First-principles data

Within PBEsol, tetragonal ScAgTe$_{2}$ [P$\bar{4}$2$_{1}$m] is found to have a lowest optical phonon at the zone centre (negative if imaginary) of 47.13 cm⁻¹, a mean lattice thermal conductivity at 300 K of 1.463 W/(m K), a lattice thermal conductivity across the c axis at 300 K of 1.485 W/(m K), a lattice thermal conductivity along the c axis at 300 K of 1.419 W/(m K) and a mean lattice thermal conductivity at 300 K with a single isotope of each element of 1.468 W/(m K).